Simulation summary

cubic ScLiRb2Cl6 in Fm-3m by HSE06 → computed direct band gap 5.35 eV
trigonal TcVCl6 in P312 by r2SCAN+U → V/N 24.6 A^3/atom
orthorhombic Mn3C in Pnma by PBE → E_f -0.06 eV/atom [expt.: formation enthalpy = -15.07 kJ/mol]
monoclinic VMgSrN3 in Cc by r2SCAN → density 3.96 g/cc, decomposition energy (negative if stable) 36 meV atom⁻¹, E_coh 4.98 eV/atom
tetragonal Rb3N2Br9 in P4/mmm by r2SCAN → net magnetization 0.00 μB per atom
monoclinic Hg3O2 in P21/c by r2SCAN+rVV10 → bulk elastic modulus 44 GPa
orthorhombic MoW3B4 in Amm2 by r2SCAN → bulk elastic modulus 351 GPa
rhombohedral UNiCa2O6 in R3 by r2SCAN+U → density 6.05 g/cc, decomposition energy (negative if stable) 83 meV atom⁻¹
tetragonal AlCuFe2 in I4/mmm by PBE → E_f -0.15 eV/atom
orthorhombic ScSbSe3 in Pnma by r2SCAN+rVV10 → modulus of rigidity (G) 19 GPa, elastic modulus 49 GPa
orthorhombic Zr2Fe2Li4O9 in Cmmm by r2SCAN+U → V/N 11.0 A^3/atom
orthorhombic AlCsGeSe4 in I222 by PBE → net magnetization 0.00 μB per atom
tetragonal ZrSiSe in P4/nmm by r2SCAN+rVV10 → net magnetization 0.00 μB per atom
K3CoO2(O2) in Pmmm, species: O2, start: crystal by r2SCAN+U → mass of O2 liberated in step 1 per unit mass of starting material 3.3 %
cubic InAg4Sm in F-43m by r2SCAN → density 9.48 g/cc, decomposition energy (negative if stable) 10 meV atom⁻¹, DOS at the Fermi level 0.03 per eV per atom
orthorhombic V2TiB2C in Cmmm by PBE → density 5.27 g/cc, decomposition energy (negative if stable) 31 meV atom⁻¹, E_coh 6.89 eV/atom, DOS at the Fermi level 0.34 per eV per atom
L10 PdFe in P4/mmm by r2SCAN → density 9.84 g/cc, decomposition energy (negative if stable) 3 meV atom⁻¹, E_coh 4.50 eV/atom, DOS at the Fermi level 0.61 per eV per atom
rhombohedral SnLi7 in R-3m by PBE → density 1.87 g/cc, E_coh 2.02 eV/atom, DOS at the Fermi level 0.27 per eV per atom
CaPt2Si2 in P4/nmm by r2SCAN → V/N 17.4 A^3/atom
tetragonal Mn4N3 in P4/mmm by r2SCAN → density 6.12 g/cc, decomposition energy (negative if stable) 17 meV atom⁻¹, E_coh 4.47 eV/atom, DOS at the Fermi level 0.32 per eV per atom
cubic Al6CoNd2 in Fm-3m by PBE (remark: 4f moments left out) → net magnetization 0.00 μB per atom
tetragonal HfZnCs2Te4 in I-42m by PBE → computed electronic band gap 1.91 eV
rhombohedral HfCdS3 in R-3 by HSE06 → computed direct band gap 2.78 eV
tetragonal GaHf4P in P4/mcc by r2SCAN → density 12.16 g/cc, decomposition energy (negative if stable) 30 meV atom⁻¹, E_coh 6.07 eV/atom, DOS at the Fermi level 0.36 per eV per atom
orthorhombic FeVBC in Cmcm by r2SCAN → largest site-resolved magnetic moment 1.46 Bohr magnetons, spontaneous magnetization 0.51 T, magnitude of the spin polarisation of the Fermi-level density of states 11 %, lowest energy among non-FM spin configurations, referenced to FM 4.4 meV per magnetic atom
hexagonal HgCoZr6Se in P-6 by r2SCAN → density 8.08 g/cc, decomposition energy (negative if stable) 21 meV atom⁻¹, E_coh 5.15 eV/atom, DOS at the Fermi level 1.10 per eV per atom
orthorhombic InLiSe2 in Ibam by r2SCAN+rVV10 → density 4.81 g/cc, decomposition energy (negative if stable) 110 meV atom⁻¹, E_coh 3.33 eV/atom [expt.: InLiSe2 (orthorhombic, Pna21): density = 4.47 g/cm³]
monoclinic NiZnF4 in P21/c by r2SCAN → modulus of rigidity (G) 55 GPa, elastic modulus 145 GPa
monoclinic FeMnF6 in P2/c by r2SCAN+U → largest site-resolved magnetic moment 4.03 Bohr magnetons, spontaneous magnetization 0.00 T, lowest energy among non-FM spin configurations, referenced to FM -64 meV per magnetic atom
Ni2Be3B2 in C2/c by PBE → density 5.03 g/cc, decomposition energy (negative if stable) 56 meV atom⁻¹, E_coh 4.97 eV/atom, DOS at the Fermi level 0.21 per eV per atom
cubic CoFeLiGe in F-43m by the learned potential PET-OMATPES, at its own relaxed structure and not DFT's → V0 (MLIP-relaxed structure) 11.63 A^3/atom, MLFF-predicted E_form after MLFF relaxation -0.174 eV/atom, ML-potential decomposition energy (negative if stable, all structures relaxed with the same potential) 93 meV atom⁻¹
tetragonal In3ZnLiP4 in P-4m2 by r2SCAN → density 4.47 g/cc, decomposition energy (negative if stable) 29 meV atom⁻¹, E_coh 3.08 eV/atom